Computed values

Formula & Case & Method & Hirshfeld charge on the Ga atom [e] & Hirshfeld charge on each methyl ligand [e] & Hirshfeld charge on the amido ligand [e] \\
\hline
gaseous GaMe2(NH2) & name: amidodimethylgallium & ωB97X-D3(BJ) & 0.52 & -0.16 & -0.19 \\